Computed values

RPBE run on Cl diffusion along the Σ3 (112)[1-10] symmetric tilt grain boundary in fcc Cu (remark: the same calculation in r2SCAN missed its lab check) finished: Q along [11-1] (formation + migration) = 1.15 eV